Relaxed structures from a DFT study of the etch step *Zn + *OH + HI(g) → *Zn-I + H2O(g) (HI turning OH into H2O, with its I going to Zn) on amorphous InGaZnO4 with 6.9 OH per nm²

They can include metastable forms and reference structures, such as a clean host or a free molecule. Learned potentials proposed many of the starting structures, and made any amorphous part.

A slab (Ga12H13IIn12O54Zn12), relaxed in r2SCAN+rVV10 with the first 49 atoms held:
104
Lattice="10.829 0 0 0.3179 10.7511 0 0 0 27.5" pbc="T T F"
H 6.159 1.301 6.038
H 9.985 6.903 6
O 6.706 1.677 6.732
H 1.831 8.44 6.737
O 10.09 6.826 6.95
O 8.868 9.608 7.05
H 6.772 5.285 7.134
O 2.513 8.651 7.381
H 3.297 10.146 7.561
Zn 3.717 7.121 7.902
Zn 6.086 3.032 8.03
O 6.423 4.947 7.963
O 2.601 5.678 8.016
In 7.698 0.346 8.124
Zn 0.766 6.134 8.088
Ga 9.493 8.29 8.071
O 3.888 10.652 8.162
O 5.386 7.717 8.442
O 4.489 2.702 9.114
O 0.259 7.92 9.051
O 1.716 3.176 9.243
Zn 1.709 9.127 9.236
Ga 4.83 9.322 9.173
O 7.258 2.042 9.269
In 2.622 1.39 9.402
H 9.552 5.044 9.396
O 10.501 5.272 9.447
O 6.345 10.305 9.376
O 8.415 7.617 9.45
In 3.377 4.463 9.578
In 6.727 6.307 9.645
O 9.246 10.389 9.787
O 0.994 0.127 9.881
O 3.435 8.629 10.243
In 5.629 1.426 10.6
O 8.09 4.944 10.619
O 4.987 5.459 10.582
Ga 10.218 0.599 10.681
O 9.913 2.411 10.734
Zn 8.079 2.971 10.749
In 10.23 7.105 10.838
In 7.68 9.351 10.783
In 0.573 3.853 10.89
O 3.678 0.929 11.12
O 2.184 5.177 11.183
Zn 4.381 7.154 11.381
O 6.287 7.765 11.385
O 6.467 2.804 11.964
Zn 2.419 8.977 11.968
O 0.58 8.5 11.879
O 6.576 0.078 11.957
O 1.541 2.352 12.112
O 10.397 5.523 12.204
Zn 5.679 4.586 12.288
Ga 8.674 4.974 12.434
O 8.8 8.325 12.388
O 9.992 0.338 12.522
Ga 2.897 1.202 12.867
O 3.31 7.328 12.922
Ga 7.18 7.561 13.125
Ga 10.289 9.331 13.081
O 8.894 3.273 13.163
O 7.176 5.721 13.201
In 2.295 5.429 13.257
In 10.752 2.177 13.433
O 3.007 10.101 13.377
In 6.538 1.269 13.575
O 4.245 4.603 13.643
O 4.447 1.646 13.879
Zn 4.149 8.646 14.09
O 6.034 8.591 14.153
O 1.66 1.383 14.47
O 0.963 4.081 14.497
O 1.123 6.644 14.64
Ga 4.722 3.245 14.755
O 10.83 9.63 14.829
O 7.518 0.064 14.963
O 6.58 2.937 15.009
Ga 8.375 3.331 14.965
H 1.678 7.25 15.158
O 8.37 7.851 15.154
Zn 1.835 10.357 15.18
O 9.747 2.144 15.428
O 9.083 4.929 15.438
Ga 7.143 9.211 15.498
Ga 10.956 5.375 15.664
Zn 9.262 0.361 15.79
In 1.484 2.649 16.085
Zn 10.239 8.426 16.212
O 3.613 3.212 16.269
Ga 8.396 6.395 16.33
I 3.239 8.562 16.6
H 3.735 3.964 16.861
O 10.196 6.682 16.87
O 1.224 0.796 16.986
O 0.95 4.4 17.129
O 6.948 6.092 17.318
O 6.796 9.093 17.278
O 9.695 9.955 17.331
H 6.59 6.956 17.57
H 6.028 9.594 17.568
H 0.622 0.598 17.711
H 8.838 9.801 17.755
H 0.502 4.504 17.973
